DFT results

Q: What does HSE06 give for beryllium substituting for aluminum next to germanium substituting for aluminum in AlN (charge +1, spin 1/2, about C1 symmetry, nucleus: Al with 4 N at 1.87 to 1.90 Å, 1.89 Å from the atom with the most spin) (remark: the isotropic part lacks core polarization)?
A: The principal ²⁷Al hyperfine coupling of smallest magnitude is -24.9 MHz, the ²⁷Al principal hyperfine constant Aii (middle in magnitude) is -27.6 MHz and the aluminum-27 A-tensor principal value with the largest magnitude is -28.4 MHz.

Q: What does HSE06 give for hafnium substituting for aluminum next to a hydrogen interstitial in α-Al2O3 (charge -1, spin 1/2, about C1 symmetry, nucleus: Al with 6 O at 1.83 to 1.98 Å, 3.66 Å from the atom with the most spin) (remark: the isotropic part lacks core polarization)?
A: The principal ²⁷Al hyperfine coupling of smallest magnitude is 19.7 MHz, the ²⁷Al principal hyperfine constant Aii (middle in magnitude) is 19.9 MHz and the aluminum-27 A-tensor principal value with the largest magnitude is 22.3 MHz.